Computed values

| compound | symmetry | case | method | result |
|---|---|---|---|---|
| CoIrSrSi2(100) surface | No. 119 | 4.0 Å film | PBEsol | work function φ 3.85 eV |
| La2C2O | C2/c | (010) surface, 6.4 Å film | HSE12s | calculated band gap 0.00 eV |
| Hf3CoSi3 | C2/m | Al substituting for Si (next to 3 Co, 5 Hf and 1 Si), 1 in 18 | PBEsol | electronic density of states near the Fermi level (within about 0.4 eV) 0.519 states/eV per atom |
| Cd7HgSe7Te | Cm | neutral H interstitial, 32-atom cell | PBEsol | calculated ε(lowest unoccupied) − ε(highest occupied) 0.000 eV |